DFT results

isolated neutral Zn–Bi atom pair, pair energy minus the sum of the isolated-atom energies, lowest state found by scalar-relativistic PBE0 (remark: not checked against measurements; lacks spin-orbit coupling, which matters here) -> two-body interaction energy at 1.1 Å separation 131.9 eV, two-body interaction energy at 1.2 Å separation 83.92 eV, two-body interaction energy at 1.3 Å separation 53.91 eV, two-body interaction energy at 1.4 Å separation 34.97 eV, two-body interaction energy at 1.5 Å separation 22.80 eV, two-body interaction energy at 1.6 Å separation 14.87 eV
an isolated pair of neutral Ca and Sr atoms, lowest electronic state found, relative to the separate atoms by scalar-relativistic PBE0 (remark: not checked against measurements) -> two-body interaction energy at 0.25 Å separation 8213.8 eV, two-body interaction energy at 0.3 Å separation 5392.5 eV, two-body interaction energy at 0.35 Å separation 3758.6 eV, two-body interaction energy at 0.4 Å separation 2634.5 eV, two-body interaction energy at 0.45 Å separation 1864.8 eV, two-body interaction energy at 0.5 Å separation 1362.9 eV
an isolated pair of neutral P and Tl atoms, lowest electronic state found, relative to the separate atoms by scalar-relativistic r²SCAN (remark: not checked against measurements; lacks spin-orbit coupling, which matters here) -> two-body interaction energy at 1 Å separation 139.9 eV, two-body interaction energy at 1.1 Å separation 89.26 eV, two-body interaction energy at 1.2 Å separation 57.77 eV, two-body interaction energy at 1.3 Å separation 37.56 eV, two-body interaction energy at 1.4 Å separation 24.24 eV, two-body interaction energy at 1.5 Å separation 15.35 eV
an isolated pair of neutral Be and Cs atoms, lowest electronic state found, relative to the separate atoms by scalar-relativistic PBE0 (remark: not checked against measurements) -> two-body interaction energy at 0.125 Å separation 9998.2 eV, two-body interaction energy at 0.15 Å separation 7305.3 eV, two-body interaction energy at 0.2 Å separation 4291.7 eV, two-body interaction energy at 0.25 Å separation 2693.7 eV, two-body interaction energy at 0.3 Å separation 1783.1 eV, two-body interaction energy at 0.35 Å separation 1243.0 eV
isolated neutral Se–Ru atom pair, pair energy minus the sum of the isolated-atom energies, lowest state found by scalar-relativistic Hartree-Fock (remark: not checked against measurements) -> two-body interaction energy at 1.3 Å separation 45.12 eV, two-body interaction energy at 1.4 Å separation 28.53 eV, two-body interaction energy at 1.5 Å separation 17.79 eV, two-body interaction energy at 1.6 Å separation 10.82 eV, two-body interaction energy at 1.8 Å separation 3.302 eV, two-body interaction energy at 2 Å separation 0.265 eV
isolated neutral Na–Y atom pair, pair energy minus the sum of the isolated-atom energies, lowest state found by scalar-relativistic ωB97M-V (remark: not checked against measurements) -> two-body interaction energy at 0.5 Å separation 897.0 eV, two-body interaction energy at 0.6 Å separation 513.4 eV, two-body interaction energy at 0.7 Å separation 299.9 eV, two-body interaction energy at 0.8 Å separation 185.1 eV, two-body interaction energy at 0.9 Å separation 121.3 eV, two-body interaction energy at 1 Å separation 82.99 eV
an isolated pair of neutral Zn and Ge atoms, lowest electronic state found, relative to the separate atoms by scalar-relativistic ωB97M-V (remark: not checked against measurements) -> two-body interaction energy at 2 Å separation 0.327 eV, two-body interaction energy at 2.2 Å separation -0.394 eV
isolated neutral Mo–W atom pair, pair energy minus the sum of the isolated-atom energies, lowest state found by scalar-relativistic PBE0 (remark: not checked against measurements) -> two-body interaction energy at 0.35 Å separation 10388.1 eV, two-body interaction energy at 0.4 Å separation 7117.6 eV, two-body interaction energy at 0.45 Å separation 4976.8 eV, two-body interaction energy at 0.5 Å separation 3499.9 eV, two-body interaction energy at 0.6 Å separation 1850.1 eV, two-body interaction energy at 0.7 Å separation 1053.7 eV